Calculated properties

In3P2Sb (P3m1), neutral P self-interstitial (P_{i}), 48 atoms per supercell by HSE06 (remark: doubtful) -> total spin magnetic moment of the cell 0.500 μ_B, max. atomic spin moment ms 0.110 μ_B